First-principles data

orthorhombic AgAu6Sn (Amm2); DFT (r2SCAN); minimum Ag–Au interatomic distance 2.87 Å; shortest Au–Au bond length 2.89 Å; minimum Au–Sn interatomic distance 2.91 Å
tetragonal Y3Rh2Sn (P4/mmm); DFT (r2SCAN); bulk modulus K 90 GPa
FeCo2 (P-3m1); DFT (r2SCAN); formation energy from the elements -0.1 eV/atom
triclinic C16H12BrFO2S (P-1); r2SCAN+rVV10; magnitude of the Br quadrupole coupling constant 542 MHz; highest ν_NQR(Br) 271 MHz; electric field gradient Vzz at F 27.2 ×10²¹ V/m²; F-site field-gradient asymmetry parameter 0.19
triclinic Ag3Au4Ga4 (P-1); DFT (r2SCAN); color coordinate L* 88; CIELAB a* 1; CIELAB b* 1; colour coordinate C* (CIELAB) 1
Sr2In3Ge2 (C2/m); DFT (r2SCAN); ε′(633 nm) -5.7; absorptive part ε2 of the complex permittivity for 633 nm light 21
tetragonal Y2ZrIr4Ga3 (P-4m2); DFT (r2SCAN); 4s orbital population per Ga atom (occupied states) 1.2; occupied Ga 4s band centre relative to EF -7.24 eV; 4p orbital population per Ga atom (occupied states) 2.3; occupied Ga 4p band centre relative to EF -3.29 eV
tetragonal Ba2In (I4/mmm); DFT (r2SCAN) (remark: metallic, and in good metals electrons carry most of the heat); Pugh's ratio B/G 1.62; longitudinal wave velocity 2.43 km/s; vt 1.42 km/s; average sound velocity 1.57 km/s; Debye temperature TD 128 K; minimum lattice contribution to the thermal conductivity 0.22 W/mK
triclinic Ge13Sb13Te32 (P1); r2SCAN+rVV10; 4s orbital population per Ge atom (occupied states) 1.8; occupied Ge 4s band centre relative to EF -7.73 eV; 4p orbital population per Ge atom (occupied states) 2.2; 5s orbital population per Sb atom (occupied states) 1.9; occupied Sb 5s band centre relative to EF -9.45 eV; 5p orbital population per Sb atom (occupied states) 2.8
cubic La2AuZn (Fm-3m); DFT (r2SCAN); interband contribution to ε2 at 3 eV 6.1; interband contribution to ε2 at 5 eV 9.3
PbGaCl3 (C2/m); r2SCAN+rVV10; hole effective mass at 25° from the c* axis 1.6 m0; hole mass mh at 5 degrees from [10−1] 4.4 m0; mh* (∥ b) 6.2 m0
trigonal Sc2Rh3Sn (P-3m1); DFT (r2SCAN); 5p orbital population per Sn atom (occupied states) 2.9; occupied Sn 5p band centre relative to EF -4.11 eV